DFT results

compound & space group & functional & remark & result \\
\hline
Be$_2$Cd$_2$STe$_3$ & Pmm2, no. 25 & GLLB-SC & - & hole mass (harmonic mean over directions) 0.325 m_e \\
Cu$_2$In$_2$Te$_3$S & C2, no. 5 & r2SCAN & - & hole mass (harmonic mean over directions) 0.402 m_e; shear modulus (Hill average) 23.06 GPa; Young's modulus (Hill average) 60.53 GPa; Poisson's ratio (Hill average) 0.313; longitudinal speed of sound in a polycrystal 3.831 km/s \\
Fr$_2$SeS$_2$ & Cmc2$_1$, no. 36 & PBEsol & - & hole mass (harmonic mean over directions) 2.538 m_e; shear modulus (Hill average) 7.50 GPa; Young's modulus (Hill average) 18.93 GPa; highest zone-centre vibration of the computed cell 367.8 cm⁻¹; energy of mixing from Fr2Se3 and Fr2S3 in the Cmc21 structure -0.188 meV/atom; Poisson's ratio (Hill average) 0.262 \\
CaZnO2 & P-4m2 & r2SCAN & - & hole mass (harmonic mean over directions) 3.397 m_e \\
KSeO2H & P21/m & MGGAC & doubtful & hole mass (harmonic mean over directions) 2.681 m_e \\
Zn$_2$CdTe$_3$ & Cmc2$_1$, no. 36 & vdW-DF3-opt1 & - & hole mass (harmonic mean over directions) 0.192 m_e \\
InGa2Al3Se3S3 & P31m & r2SCAN+D3(BJ) & - & hole mass (harmonic mean over directions) 0.509 m_e; highest zone-centre vibration of the computed cell 422.2 cm⁻¹; energy of mixing from GaAlSeS and InAlSeS in the P3m1 structure 2.014 meV/atom \\
Li$_2$H$_4$O$_2$BrI & Pmm2, no. 25 & r2SCAN & - & hole mass (harmonic mean over directions) 0.816 m_e \\
CuSiBiS & R3m, no. 160 & r2SCAN & - & hole mass (harmonic mean over directions) 0.161 m_e \\
AuScS$_2$ & R$\bar{3}$m, no. 166 & r2SCAN & - & hole mass (harmonic mean over directions) 0.422 m_e \\
CaWS$_4$ & I4$_1$/a, no. 88 & r2SCAN & - & hole mass (harmonic mean over directions) 1.313 m_e \\
CdZn5SSe5 & Cm & r2SCAN & - & hole mass (harmonic mean over directions) 0.378 m_e; shear modulus (Hill average) 26.54 GPa; Young's modulus (Hill average) 69.92 GPa; Poisson's ratio (Hill average) 0.317; longitudinal speed of sound in a polycrystal 4.375 km/s \\
LaBiIn$_2$O$_6$ & Imm2, no. 44 & TASK & doubtful & hole mass (harmonic mean over directions) 4.215 m_e \\
wolframite-type GaNbO$_4$ & - & PBEsol & doubtful & hole mass (harmonic mean over directions) 2.086 m_e \\
Li$_2$ZnBr$_3$Cl & Cm, no. 8 & PBEsol & doubtful & hole mass (harmonic mean over directions) 1.693 m_e \\
Cs$_2$PdS$_2$ & Immm, no. 71 & WC & - & hole mass (harmonic mean over directions) 1.088 m_e \\
SrCuH3 & Cmc21 & PBEsol & - & hole mass (harmonic mean over directions) 0.405 m_e; shear modulus (Hill average) 23.16 GPa; Young's modulus (Hill average) 59.65 GPa; Poisson's ratio (Hill average) 0.288; longitudinal speed of sound in a polycrystal 4.248 km/s \\
Ca$_5$As$_8$ & C2/m, no. 12 & LDA & - & hole mass (harmonic mean over directions) 0.231 m_e \\
InGa4AlN6 & P3m1 & mBEEF & - & hole mass (harmonic mean over directions) 0.672 m_e \\
NaCuC$_2$ & P4/mmm, no. 123 & mBEEF & - & hole mass (harmonic mean over directions) 1.754 m_e \\
LiCaBO$_3$ & P$\bar{1}$, no. 2 & PBEsol & doubtful & hole mass (harmonic mean over directions) 3.393 m_e \\
MgBeSi$_2$As$_4$ & I$\bar{4}$, no. 82 & r2SCAN & - & hole mass (harmonic mean over directions) 0.270 m_e; shear modulus (Hill average) 43.73 GPa; Young's modulus (Hill average) 109.6 GPa; elastic constant C11 115.2 GPa; elastic constant C12 50.75 GPa \\
BaCaH2O2At2 & Cm & AM05 & - & hole mass (harmonic mean over directions) 0.880 m_e; energy of mixing from CaHOAt and BaHOAt in the C2/m structure 13.31 meV/atom \\
LiTiPdTl & F-43m & PBEsol & - & hole mass (harmonic mean over directions) 0.961 m_e; shear modulus (Hill average) 46.14 GPa; Young's modulus (Hill average) 122.1 GPa; elastic constant C11 143.6 GPa; elastic constant C12 100.5 GPa \\
MgAg2SiS4 & I-42m & PBEsol & doubtful & hole mass (harmonic mean over directions) 1.046 m_e \\
CsAgO$_2$ & C2/c, no. 15 & AM05 & doubtful & hole mass (harmonic mean over directions) 2.947 m_e \\
KLiSe & P-6m2 & PBEsol & - & hole mass (harmonic mean over directions) 0.940 m_e; shear modulus (Hill average) 15.87 GPa; Young's modulus (Hill average) 39.13 GPa; elastic constant C11 58.46 GPa; elastic constant C12 18.76 GPa \\
Rb2InBiBr5Cl & P1 & r2SCAN & - & hole mass (harmonic mean over directions) 0.267 m_e; highest zone-centre vibration of the computed cell 186.9 cm⁻¹; energy of mixing from Rb2InBiCl6 and Rb2InBiBr6 in the R3 structure -0.199 meV/atom \\
RbCdP & P6$_3$/mmc, no. 194 & PBEsol & doubtful: the gap is so narrow that the bands may be inverted & hole mass (harmonic mean over directions) 0.068 m_e \\
Cd3SSeTe & Cm & PBEsol & - & hole mass (harmonic mean over directions) 0.148 m_e; shear modulus (Hill average) 15.55 GPa; Young's modulus (Hill average) 42.31 GPa; Poisson's ratio (Hill average) 0.361; longitudinal speed of sound in a polycrystal 3.586 km/s \\
trigonal CdO$_2$Sr & P3$_1$21, No. 152 & vdW-DF3-opt2 & doubtful & hole mass (harmonic mean over directions) 3.584 m_e \\
CsN$_3$ & R$\bar{3}$m, no. 166 & r2SCAN & doubtful: two programs disagree under PBEsol & hole mass (harmonic mean over directions) 2.473 m_e \\